First-principles data

[PBE0] trigonal ordered Cd₀.₅Zn₀.₅O (P3m1), shear strain of +4.5% between the [0001] and [11̄00] directions: computed electronic band gap = 1.9 eV
[SevenNet-0 (machine-learned potential)] cubic Sr₃PbF₈ (Pm3̄m): mean atomic volume = 17 Å^3/atom
[r²SCAN+D3(BJ)] hexagonal ordered GaTe₀.₅Se₀.₅ (P6̄m2): mean atomic volume = 27 Å^3/atom
[BLYP] HfNb2CN2 (P3m1): mean atomic volume = 12 Å^3/atom
[DFT-LDA] hcp Ag (P6₃/mmc), hcp (A3) input geometry: bulk modulus = 134 GPa [experiment: Ag (Fm-3m): bulk modulus 103.6 GPa]
[GGA-PBEsol] monoclinic HfZrGe₄Si₂O₁₆ (C2/m), ε_biax = -1.5% in the (001) plane: mean atomic volume = 10 Å^3/atom
[GGA-PBEsol] tetragonal SrPbZr₂O₆ (I4̄2m), +2% [100] uniaxial strain: effective mass of electrons = 0.47 mₑ
[HSE06@PBE] monoclinic SrLa₂SnO₆ (P2₁/c), under an applied pressure of 6 GPa: computed electronic band gap = 3.6 eV
[GGA-PBE] tetragonal Ni₉Ga₃C (P4/mmm): length of lattice vector a = 3.720 angstrom, lattice parameter c = 10.61 angstrom, density ρ = 8.481 g cm⁻³, mean nearest-neighbour distance = 2.246 angstrom
[MACE-MPA-0 (machine-learned potential)] HfTa2O6 (P-3m1) (remark: doubtful: it relaxed to a cell whose proportions differ from the given one's by over 8%): mean atomic volume = 11 Å^3/atom
[r²SCAN] rhombohedral Ni₂HfTiO₆ (R3): magnetic moment = 0.4 Bohr magnetons per atom
[RPBE] Ca2CuFeO4 (P4/mmm), +2.4% biaxial strain in the (001) plane: magnetic moment = 0.4 Bohr magnetons per atom